First-principles data

GGA-PBEsol run on polar orthorhombic HfO2 in Pca21, biaxial ε∥ = +0.8%, (010) plane finished: lowest ω_opt(Γ) (< 0 if imaginary) = 121.2 cm⁻¹, mean electronic dielectric constant ε∞ = 5.070, static refractive index n(0) averaged over directions = 2.252 [measured: unstrained HfO2 (phase not stated): electronic permittivity 4 (from refractive index squared), refractive index 1.95 (infrared)]